{"compound": "Nb2Ni", "space_group": "I4/mcm", "system": "under biaxial strain of +2.4% in the (100) plane", "method": "PBEsol", "electronic DOS in a window of about ±0.2 eV centered on the Fermi energy [states/eV per atom]": 1.171, "strain energy per atom [meV per atom]": 14.06, "direction-averaged in-plane stress σ_ip (positive for tension) [GPa]": 6.144}
{"compound": "ordered GaSb0.75P0.25", "space_group": "P-43m", "system": "uniaxial strain ∥ [111]: -4.5%, transverse dimensions constant", "method": "AM05+SOC", "electronic DOS in a window of about ±0.2 eV centered on the Fermi energy [states/eV per atom]": 0.034}
{"compound": "Ti3Au", "space_group": "P4/mmm", "system": "under biaxial strain of +1% in the (001) plane", "method": "WC", "electronic DOS in a window of about ±0.2 eV centered on the Fermi energy [states/eV per atom]": 1.036, "avg. Fermi velocity v_F [10⁵ m/s]": 2.055}
{"compound": "V2Ru3Zn", "space_group": "P4/mmm", "method": "r²SCAN+rVV10", "electronic DOS in a window of about ±0.2 eV centered on the Fermi energy [states/eV per atom]": 0.608}
{"compound": "Sc6O", "space_group": "P-31m", "method": "PBEsol", "electronic DOS in a window of about ±0.2 eV centered on the Fermi energy [states/eV per atom]": 1.476}
{"compound": "infinite-layer CaCuO2", "system": "+1.6% equibiaxial strain in (110), other strain components zero", "method": "MS-PBEl", "electronic DOS in a window of about ±0.2 eV centered on the Fermi energy [states/eV per atom]": 0.176, "avg. Fermi velocity v_F [10⁵ m/s]": 6.821, "strain energy per atom [meV per atom]": 4.491, "direction-averaged in-plane stress σ_ip (positive for tension) [GPa]": 4.104}
{"compound": "Hf3CO2", "space_group": "I4/mmm", "method": "rSCAN", "electronic DOS in a window of about ±0.2 eV centered on the Fermi energy [states/eV per atom]": 0.334}
{"compound": "NiCoS2", "space_group": "R-3m", "method": "HSE06", "electronic DOS in a window of about ±0.2 eV centered on the Fermi energy [states/eV per atom]": 0.049, "spin polarization ratio near the Fermi energy [%]": -86.38, "maximum local spin moment [Bohr magnetons]": 0.882}
{"compound": "V2Pd", "space_group": "P4/nmm", "method": "HSE12+SOC", "electronic DOS in a window of about ±0.2 eV centered on the Fermi energy [states/eV per atom]": 0.577}
{"compound": "NiAs-type niobium monosulfide", "system": "starting prototype: NiAs", "method": "GW (G0W0 from PBE)", "electronic DOS in a window of about ±0.2 eV centered on the Fermi energy [states/eV per atom]": 0.642, "avg. Fermi velocity v_F [10⁵ m/s]": 5.807}
{"compound": "MgZrCuZn", "space_group": "F-43m", "method": "HISS", "electronic DOS in a window of about ±0.2 eV centered on the Fermi energy [states/eV per atom]": 0.334, "avg. Fermi velocity v_F [10⁵ m/s]": 7.346, "G_Hill [GPa]": 56.91, "E_VRH [GPa]": 142.6, "C11 [GPa]": 146.1, "C12 [GPa]": 71.50}
{"compound": "ordered Hf0.5Ti0.5GeSi", "space_group": "C2", "method": "WC", "electronic DOS in a window of about ±0.2 eV centered on the Fermi energy [states/eV per atom]": 0.349}
{"compound": "ScMnNiPt", "space_group": "F-43m", "system": "on the lattice of ScMnRhPt", "method": "LDA", "electronic DOS in a window of about ±0.2 eV centered on the Fermi energy [states/eV per atom]": 0.737, "avg. Fermi velocity v_F [10⁵ m/s]": 4.160, "spin polarization ratio near the Fermi energy [%]": -24.09, "maximum local spin moment [Bohr magnetons]": 3.600}
{"compound": "MgVPb", "space_group": "P4/nmm", "system": "at 4 gigapascals", "method": "PBEsol", "electronic DOS in a window of about ±0.2 eV centered on the Fermi energy [states/eV per atom]": 0.601}
{"compound": "Au2In2SnSb", "space_group": "R3m", "method": "AM05", "electronic DOS in a window of about ±0.2 eV centered on the Fermi energy [states/eV per atom]": 0.343}
{"compound": "La2Si2Te", "space_group": "R-3m", "method": "r2SCAN", "electronic DOS in a window of about ±0.2 eV centered on the Fermi energy [states/eV per atom]": 0.380, "Drude ħω_p (rms average over x, y and z) [eV]": 4.314, "ab-plane unscreened plasma frequency [eV]": 5.235, "Drude plasma frequency for light polarized along c [eV]": 1.020, "⟨ρλ⟩ (orientational average) [10⁻¹⁶ Ω m²]": 19.77, "basal-plane ρλ [10⁻¹⁶ Ω m²]": 13.52}
{"compound": "ordered Sn0.375Ge0.625", "space_group": "Pmm2", "method": "HSE06", "electronic DOS in a window of about ±0.2 eV centered on the Fermi energy [states/eV per atom]": 0.027}
{"compound": "CrB-type vanadium monoboride", "method": "r2SCAN", "electronic DOS in a window of about ±0.2 eV centered on the Fermi energy [states/eV per atom]": 0.290, "avg. Fermi velocity v_F [10⁵ m/s]": 4.148, "Drude ħω_p (rms average over x, y and z) [eV]": 4.181, "⟨ρλ⟩ (orientational average) [10⁻¹⁶ Ω m²]": 13.16}
{"compound": "NiAg2Zn3", "space_group": "P4/mmm", "method": "r²SCAN+SOC", "electronic DOS in a window of about ±0.2 eV centered on the Fermi energy [states/eV per atom]": 0.366}
{"compound": "TiNb2RuN2", "space_group": "Imm2", "method": "r2SCAN", "electronic DOS in a window of about ±0.2 eV centered on the Fermi energy [states/eV per atom]": 0.460, "Drude ħω_p (rms average over x, y and z) [eV]": 2.778, "⟨ρλ⟩ (orientational average) [10⁻¹⁶ Ω m²]": 19.07}
{"compound": "Sr2Au3Ge", "space_group": "R-3m", "method": "PBEsol", "electronic DOS in a window of about ±0.2 eV centered on the Fermi energy [states/eV per atom]": 0.409}
{"compound": "Sr2BeP2", "space_group": "Cmc21", "method": "LDA", "electronic DOS in a window of about ±0.2 eV centered on the Fermi energy [states/eV per atom]": 0.089}
{"compound": "HfMo2C3", "space_group": "P-3m1", "method": "BEEF-vdW", "electronic DOS in a window of about ±0.2 eV centered on the Fermi energy [states/eV per atom]": 0.539}
{"compound": "Ru2Ir", "space_group": "P63/mmc", "method": "optB88-vdW", "electronic DOS in a window of about ±0.2 eV centered on the Fermi energy [states/eV per atom]": 0.814}
{"compound": "AlB2-type yttrium disilicide", "method": "HISS", "electronic DOS in a window of about ±0.2 eV centered on the Fermi energy [states/eV per atom]": 0.567, "avg. Fermi velocity v_F [10⁵ m/s]": 7.016}
{"compound": "A15 Nb3Sn", "space_group": "Pm-3n", "system": "+1% uniaxial strain along [111]", "method": "rSCAN", "electronic DOS in a window of about ±0.2 eV centered on the Fermi energy [states/eV per atom]": 1.385}
{"compound": "CuAg2Al", "space_group": "I4/mmm", "method": "HSE06", "remark": "doubtful: it relaxed to a cell whose proportions differ from the given one's by over 8%", "electronic DOS in a window of about ±0.2 eV centered on the Fermi energy [states/eV per atom]": 0.232, "avg. Fermi velocity v_F [10⁵ m/s]": 14.97, "G_Hill [GPa]": 26.69, "E_VRH [GPa]": 73.86, "C11 [GPa]": 136.6, "C12 [GPa]": 80.98}
{"compound": "Ti2Se", "space_group": "P6_3/mmc", "method": "r2SCAN", "electronic DOS in a window of about ±0.2 eV centered on the Fermi energy [states/eV per atom]": 0.658}
{"compound": "B4N2PAs", "space_group": "P3m1", "system": "+1.5% shear strain between [11-20] and [0001]", "method": "PBEsol", "electronic DOS in a window of about ±0.2 eV centered on the Fermi energy [states/eV per atom]": 0.086, "strain energy per atom [meV per atom]": 0.928, "shear stress σ_s [GPa]": 2.171}
{"compound": "TiWCAs", "space_group": "P6_3mc", "method": "HSE12+SOC", "electronic DOS in a window of about ±0.2 eV centered on the Fermi energy [states/eV per atom]": 0.304}
{"compound": "Y2AuPd", "space_group": "Fm-3m", "system": "constrained to the Y2RhPd lattice", "method": "r2SCAN", "electronic DOS in a window of about ±0.2 eV centered on the Fermi energy [states/eV per atom]": 0.612, "avg. Fermi velocity v_F [10⁵ m/s]": 6.190, "Drude ħω_p (rms average over x, y and z) [eV]": 6.359, "⟨ρλ⟩ (orientational average) [10⁻¹⁶ Ω m²]": 8.874}
{"compound": "TiAu2", "space_group": "I4/mmm", "system": "under biaxial strain of +2.4% in the (100) plane", "method": "PBEsol", "electronic DOS in a window of about ±0.2 eV centered on the Fermi energy [states/eV per atom]": 0.587, "avg. Fermi velocity v_F [10⁵ m/s]": 2.411, "spin polarization ratio near the Fermi energy [%]": 23.77, "maximum local spin moment [Bohr magnetons]": 0.297, "strain energy per atom [meV per atom]": 4.854, "direction-averaged in-plane stress σ_ip (positive for tension) [GPa]": 2.218}